Fe2B (Fddd) by DFT-r2SCAN → B–B nearest-neighbor distance 2.09 Å, shortest Fe–B distance 2.18 Å
U2CrS6 (P2_1/c) by DFT-r2SCAN → shortest Cr–S distance 2.36 Å, shortest U–S distance 2.64 Å
Cu2Pt8Mn (C2/m) by DFT-r2SCAN → shortest Pt–Cu distance 2.66 Å, Pt–Pt nearest-neighbor distance 2.69 Å, shortest Mn–Pt distance 2.73 Å
Pt4Mg4Si3 (C2/c) by DFT-r2SCAN → shortest Pt–Si distance 2.33 Å, shortest Mg–Pt distance 2.74 Å, shortest Mg–Si distance 2.82 Å